Calculated properties

Task: estimate the r2SCAN result for orthorhombic AuPd5Fe6 in Immm, no. 71.
Answer: site moments (Au) 0.13 μB

Q: What does r2SCAN give for hexagonal PuSrN2 in P63/mmc, no. 194?
A: The site moments (Pu) is 3.77 μB and the site moments (N) is -0.20 μB.

Task: estimate the r2SCAN result for orthorhombic IrCoHf in Imma, no. 74.
Answer: site moments (Hf) -0.06 μB, site moments (Co) 1.72 μB and site moments (Ir) 0.22 μB

Task: estimate the r2SCAN result for monoclinic U2CrS6 in P21/c, no. 14.
Answer: site moments (Cr) 2.56 μB and site moments (U) 1.69 μB

Task: estimate the r2SCAN result for GdY3V4O16 in C222.
Answer: site moments (Gd) 6.88 μB

Q: What does r2SCAN give for tetragonal Cr3V in P4/mmm, no. 123?
A: The site moments (V) is -1.35 μB.

Q: What does r2SCAN give for triclinic PtRh6Ni8 in P-1, no. 2?
A: The site moments (Pt) is 0.40 μB.

Task: estimate the r2SCAN+rVV10 result for monoclinic PaLa2Cs2Se6 in C2/m, no. 12.
Answer: site moments (Pa) 0.96 μB

Q: What does r2SCAN give for tetragonal Al2ZnCu4Fe in P4/mmm, no. 123?
A: The site moments (Fe) is 2.86 μB.

Task: estimate the r2SCAN+rVV10 result for monoclinic Pu2LiCl8 in C2/m, no. 12.
Answer: site moments (Pu) 4.31 μB

Task: estimate the r2SCAN result for ZrNi2Ir in P4/mmm.
Answer: site moments (Zr) -0.05 μB, site moments (Ni) 0.25 μB and site moments (Ir) 0.08 μB

Q: What does r2SCAN+U give for cubic UNaF6 in Fm-3m, no. 225?
A: The site moments (U) is 0.87 μB.

Q: What does r2SCAN give for tetragonal Mg4Sc3Y in P4/mmm, no. 123?
A: The site moments (Y) is -0.07 μB.

Q: What does r2SCAN give for tetragonal Ga2ZnRh4Co in P4/mmm, no. 123?
A: The site moments (Co) is 2.30 μB and the site moments (Rh) is 0.30 μB.

Task: estimate the r2SCAN result for monoclinic VCuTe2 in P21/m, no. 11.
Answer: site moments (Cu) -0.04 μB and site moments (V) 2.08 μB

Q: What does r2SCAN give for orthorhombic PtRh2Fe in Pmm2, no. 25?
A: The site moments (Fe) is 3.36 μB and the site moments (Pt) is 0.26 μB.